Calculated properties

Within r²SCAN+rVV10, a gain peak (mostly the symmetric C-H stretch of CH3 bonded to N) in the infrared difference spectrum (after less before, reacting groups only, field normal to the surface, 20 cm-1 line width) of the step O-Hf(C5H5)(NMe2)2* → O-HfH(C5H5)(NMe2)* + MeN=CH2 (earlier: HfCp(NMe2)3 binds at O-H and loses NMe2 as HNMe2) on alpha-cristobalite SiO₂ (101) surface carrying 4.9 × 10¹⁴ single silanols/cm² (supercell cross-section 1.6 nm²) (remark: such values missed their lab check in r2SCAN+rVV10; the product may have lower forms) is found to have a harmonic wavenumber of 2964 cm-1.
Within r²SCAN+rVV10, the band of the Si-Si stretch of Si bonded to three C and Si (mixed with the motion of the slab's own bonds; one mode per cell) at the reacting site after the step SiMe3Cl → SiMe3* + Cl* on clean Si(100)-p(2×2) with buckled dimers (supercell cross-section 1.2 nm²) (remark: the product may have lower forms) is found to have a harmonic wavenumber of 458 cm-1 and a harmonic wavenumber with D in place of H of 447 cm-1.